Computed values

According to r²SCAN, the (N_As + Se_As) complex in zinc-blende GaAs (Cs geometry, charge q = +1) has a mean distance from N to 4 Ga neighbours (for the defect's N, 64-site cell, one k-point) of 2.079 Å and a net spin moment of 0 μB.

According to transition-state theory on PBEsol with r²SCAN+rVV10's prefactor, a single Ga adatom on graphene (remark: the same calculation in r2SCAN+rVV10 missed its lab check on barriers) has a rate per path of hopping in the easiest direction (25 °C) of 7.5e+09 s⁻¹, a rate per path of hopping in the easiest direction (100 °C) of 2.2e+10 s⁻¹ and a rate per path of hopping in the easiest direction (250 °C) of 7.5e+10 s⁻¹.

At the r²SCAN level, an In atom (bonded to 5 O; 2.97 Å from the defect) at interstitial H (charge +1; as a hydroxyl; nearest metals Ga at 2.3 Å, Zn at 2.3 Å, Zn at 2.7 Å, Ga at 2.8 Å and In at 3.0 Å) in low-density a-InGaZnO4 model with ρ = 5.53 g·cm⁻³ (remark: such values missed their lab check, which had only other elements; a learned potential made the glass) shows a quadrupole coupling C_Q of ¹¹⁵In of -50 MHz and a field-gradient asymmetry η of 0.59.

According to PBEsol on HSE06 geometries, the (Sc_Hf + Si_Hf) complex in monoclinic HfO2 in P2_1/c, #14 (charge -2, spin 1/2, about C1 symmetry, nucleus: Sc with 7 O at 2.05 to 2.31 Å, part of the defect, 2.88 Å from the atom with the most spin) (remark: not checked against measurements) has a quadrupole coupling eQVzz/h of ⁴⁵Sc of -10.4 MHz.